| Crystal | Space group | System | Functional | Calculated energy band gap [eV] | lab value |
|---|---|---|---|---|---|
| AlFeLa<sub>2</sub>O<sub>6</sub> | P4/mmm | - | PBE+U | 0.00 | - |
| AgCs<sub>2</sub>S<sub>4</sub>Ta | Fddd | - | DFT-PBEsol | 2.51 | - |
| rock-salt ScN | Fm-3m | at 20 GPa | DFT-r2SCAN | 0.17 | ScN (Fm-3m) at ambient pressure: band gap 0.9 eV |
| MoCoAl10 | R-3 | - | WC | 0.00 | - |